First-principles data

Task: estimate the r2SCAN ΔSCF result for an O atom (neighbours Ga at 1.82 Å (which has 4 O), Zn at 1.93 Å (4 O), In at 2.11 Å (5 O)) in glassy InGaZnO4 (defect-free, quenched sample 4) (remark: not checked against measurements; a learned potential made the glass).
Answer: O 1s XPS binding energy shift vs. the mean over O atoms in the defect-free film -0.07 eV